Simulation summary

clean TiN (100) facet, reaction TiI4 → TiI3* + I*, simulation cell cross-section 1.16 nm²
functional: r2SCAN+rVV10
Bader partial charge on the reacting I atom in the transition-state structure: -0.62 e